Calculated properties

Calculations on Pd9CuIn2 (space group P4/mmm) with DFT (r2SCAN) yield a Bader partial charge averaged over Pd sites of -0.22 e, a Bader partial charge averaged over Cu sites of 0.31 e and a Bader partial charge averaged over In sites of 0.85 e.
Calculations on Be2(BO3)I (space group R-3c) with DFT (r2SCAN) yield a Bader partial charge averaged over Be sites of 1.75 e, a Bader partial charge averaged over B sites of 2.44 e, a Bader partial charge averaged over O sites of -1.72 e and a Bader partial charge averaged over I sites of -0.79 e.
With r2SCAN+rVV10, we obtain for Ga2AmCl8 (space group P2/c) a Bader partial charge averaged over Ga sites of 1.65 e, a Bader partial charge averaged over Am sites of 1.59 e and a Bader partial charge averaged over Cl sites of -0.61 e.
Calculations on titanium monotelluride (space group I4_1md) with DFT (r2SCAN) yield a Bader partial charge averaged over Ti sites of 1.22 e and a Bader partial charge averaged over Te sites of -1.22 e.
Calculations on Pd2PtBi4 (space group R-3m) with DFT (r2SCAN) yield a Bader partial charge averaged over Pd sites of -0.44 e, a Bader partial charge averaged over Pt sites of -0.79 e and a Bader partial charge averaged over Bi sites of 0.42 e.
Calculations on USbS (space group P4/nmm) with DFT (r2SCAN) yield a Bader partial charge averaged over U sites of 1.78 e, a Bader partial charge averaged over Sb sites of -0.48 e and a Bader partial charge averaged over S sites of -1.30 e.
Calculations on YInSeS (space group P-6m2) with r2SCAN+rVV10 yield a Bader partial charge averaged over Y sites of 1.97 e, a Bader partial charge averaged over In sites of 0.67 e, a Bader partial charge averaged over Se sites of -1.28 e and a Bader partial charge averaged over S sites of -1.36 e.
With DFT (r2SCAN), we obtain for BaAt2O7H2 (space group C2/c) a Bader partial charge averaged over Ba sites of 1.69 e, a Bader partial charge averaged over At sites of 2.63 e, a Bader partial charge averaged over O sites of -1.17 e and a Bader partial charge averaged over H sites of 0.63 e.